Simulation summary

r²SCAN gives Al2Te3 [R-3] a bulk elastic modulus of 43 GPa.

PBEsol predicts that rhombohedral Ti3W4 [R-3m] has a bulk elastic modulus of 221 GPa.

HSE06 predicts that hexagonal Hf3Pt2NiAl3 [P-62m] has a bulk elastic modulus of 168 GPa.

HISS gives ZnSe [Fm-3m] a bulk elastic modulus of 84 GPa. In experiments on ZnSe (zincblende, F-43m), the bulk modulus is 62 GPa (ultrasonic).

PET-OMat-S (machine-learned potential) gives monoclinic Mn2Pd3Ag5Au [Cm] a bulk elastic modulus of 111 GPa.

SevenNet-0 (machine-learned potential) gives tetragonal Co11NiZn4C2 [I4mm] a bulk elastic modulus of 189 GPa.

MEAM (force field) predicts that ζ-Ti4N3 (remark: doubtful: the cell is unstable against strain in DFT) has a bulk elastic modulus of 215 GPa.

PET-OMat-S (machine-learned potential) gives orthorhombic VCr3 [Cmcm] a bulk elastic modulus of 219 GPa.

Stillinger-Weber (force field) gives tetragonal ordered Cd0.25Hg0.25Zn0.5S [I-4] a bulk elastic modulus of 74 GPa.

PBEsol predicts that Pd2CuAl [I4/mmm] has a bulk elastic modulus of 183 GPa.

PET-MAD-S 1.6 (machine-learned potential) predicts that monoclinic Pb4SnSe5 [C2/m] has a bulk elastic modulus of 48 GPa.

PET-MAD-S 1.6+D3(BJ) (machine-learned potential) predicts that tetragonal ordered Mg0.2Hg0.8Se [I-4m2] has a bulk elastic modulus of 48 GPa.

PET-OMat-S (machine-learned potential) predicts that hexagonal La3RhAl3Ge2 [P-62m] has a bulk elastic modulus of 73 GPa.

PET-OMAD-S (machine-learned potential) gives monoclinic ordered Ga1.5Al0.5Se0.5Te2.5 [Cm] a bulk elastic modulus of 25 GPa.

MACE-MPA-0 (machine-learned potential) predicts that monoclinic MgPb4S4Se [C2/m] has a bulk elastic modulus of 38 GPa.

PBEsol gives cubic Y4Ir7Ge6 [Im-3m] a bulk elastic modulus of 175 GPa.